Computed values

formula  symmetry  system  functional  result
Ag$_2$HgSiSe$_3$S  Cm  neutral silver vacancy, silver-rich environment  r²SCAN  formation energy 0.44 eV
Li$_4$Pr$_3$Ge$_4$ (114)  Immm  -  r²SCAN  work function φ 3.49 eV